cubic Nb6SeS (Pm-3, cubic) by hybrid DFT (HSE06) → computed VBM–CBM gap 0.00 eV
rhombohedral Sc4PdCu2Ga (R-3m, rhombohedral) by hybrid DFT (HSE06) → computed VBM–CBM gap 0.00 eV
LiNbO2 (R3m), (11-20) surface, 8.7 Å film by hybrid DFT (HSE06) → computed VBM–CBM gap 0.94 eV
FrRb4H5 (Immm), (100) surface, 4.2 Å film by HISS → computed VBM–CBM gap 3.35 eV
monoclinic Tl4ZrTe4 (C2/m, monoclinic), (110) facet, film thickness 4.0 Å by r²SCAN+rVV10 → computed VBM–CBM gap 0.72 eV
tetragonal Cd3Zn2SeTe4 (I-4m2, tetragonal) by hybrid DFT (HSE06) → computed VBM–CBM gap 1.58 eV
monoclinic In3GaSe3S (Pm, monoclinic), 2D slab, thickness 1 layer by DFT (LDA) → computed VBM–CBM gap 1.43 eV
IrRhZn4Si2, (11-20) slab, film thickness ~8 Å by HISS → computed VBM–CBM gap 0.00 eV
MgMnRhPt, (110) slab, ≈9 Å thick, Mg → Zn substitution at the outermost Mg sites by hybrid DFT (HSE06) → computed VBM–CBM gap 0.00 eV
hexagonal Mg3Y3Zn2Al (P-62m, hexagonal), (10-10) facet, film thickness 13.1 Å by DFT (PBEsol) → computed VBM–CBM gap 0.00 eV
monoclinic TaNi4Ga (C2/m, monoclinic), (010) facet, film thickness 11.7 Å by vdW-DF2 → computed VBM–CBM gap 0.00 eV
MgZn2Al2 (I4/mmm), (100) surface, 7.7 Å film by DFT (r2SCAN) → computed VBM–CBM gap 0.00 eV
cubic SrCaGe (F-43m, cubic), (110) facet, film thickness 5.2 Å by PBEsol+D3(BJ) → computed VBM–CBM gap 0.60 eV
Mg3La4Y (P4/mmm) by HSEsol → computed VBM–CBM gap 0.00 eV
trigonal InAl2NAs2 (P3m1, trigonal), (11-20) facet, film thickness 3.9 Å by hybrid DFT (HSE06) → computed VBM–CBM gap 2.38 eV
orthorhombic CoAsS (Pmn2_1, orthorhombic), (010) facet, film thickness 4.5 Å by r²SCAN+SOC → computed VBM–CBM gap 0.00 eV [measured: bulk CoAsS (cobaltite, Pca21): band gap 0.6 eV (298 K)]